SrPbTi2O6 (space group Fm-3m) | GGA-PBE (remark: doubtful) | CBM effective mass 0.63 m_0
Sc2GaN3 (space group I4/mmm) | GGA-PBE | theoretical minimum direct energy gap 0.516 eV